{"formula": "Ti6 cluster on freestanding monolayer MoS2 with one in 16 top S atoms missing", "case": "unreacted with the surface", "xc": "DFT (PBEsol)", "remark": "the same calculation in r2SCAN+rVV10 missed its lab check; rests on an intact structure that is metastable against reacting with the surface; the flat form isn't level", "energy of the heaped or upright form less the flat-lying form [eV]": 0.28}
{"formula": "amorphous In-Ga-Zn oxide (In:Ga:Zn = 2:1:1)", "case": "O atom (bonded to 1 In and 3 Zn; to 1 In and 4 Zn without the defect; 3.70 Å from the defect) at interstitial H (charge -1; as a hydroxyl; nearest metals In at 2.5 Å, Zn at 2.6 Å, Ga at 2.6 Å, In at 2.6 Å and In at 3.0 Å)", "xc": "LAK on r2SCAN geometries", "remark": "such values missed their lab check; a learned potential made the glass; it may ionize in a larger cell; metals trap two of the electrons, and in HSE06 such forms are almost never as stable as charge +1; includes a lasting rearrangement of the glass", "quadrupole coupling C_Q of ¹⁷O [MHz]": 1.82}